Calculated properties

We ran LAK on r²SCAN geometries on cubic SiC (3C, F-43m) with 6.25% of the silicon atoms replaced by oxygen (3.0×10²¹ cm⁻³) (neutral dopant superlattice, r2SCAN cell parameters of the undoped host, mm2 (C2v) symmetry at the dopant, SOC excluded) (remark: not checked against measurements) and found that its shift on doping of the fourth-lowest level into which the valence band edge splits (majority spin) is 0.485 eV and its spectral weight of the fourth-lowest level into which the valence band edge splits (majority spin) is 11 %.
When rhombohedral InGaZnO4 (R3m) with Ge substituting for 25% of the Zn (3.1×10²¹ dopants per cm³) (Ga/Zn layer-ordered crystal, periodic neutral dopants on Cs sites, pristine r2SCAN cell, no SOC) is calculated with HSE06 on r²SCAN geometries (remark: not checked against measurements; the host is distorted throughout the cell; the valence band edge is ill-defined), the shift on doping of the fourth-lowest level into which the valence band edge splits is 1.476 eV and the spectral weight of the fourth-lowest level into which the valence band edge splits is 9 %.
When O-substituted BAs (F-43m, As-site dopant fraction 3.12%, dopant concentration 1.1×10²¹ cm⁻³) (neutral dopant superlattice, r2SCAN cell parameters of the undoped host, mm2 (C2v) symmetry at the dopant, SOC excluded) is calculated with TASK on r²SCAN geometries (remark: not checked against measurements; another form is close in energy, and other methods may prefer it), the shift on doping of the fourth-lowest level into which the valence band edge splits (majority spin) is 0.159 eV, the spectral weight of the fourth-lowest level into which the valence band edge splits (majority spin) is 23 %, the shift on doping of the fifth-lowest level into which the valence band edge splits (majority spin) is 0.837 eV and the spectral weight of the fifth-lowest level into which the valence band edge splits (majority spin) is 12 %.